r2SCAN+rVV10 gives Al2 Mg3 Tl4 [C2/m] an enthalpy of formation of 0.1 eV/atom.
PBEsol predicts that Ca2 Sr1 Te3 [Immm] has an enthalpy of formation of -1.7 eV/atom.